DFT results

Compound  Symmetry  Functional  Result
Ga2Zr6SO  Fm-3m  SevenNet-0 (machine-learned potential)  lowest optical phonon at the zone centre (negative if imaginary) -76.33 cm⁻¹
Ba2NiO4  Fd-3m  optB88-vdW  largest spin moment on one atom 1.942 μB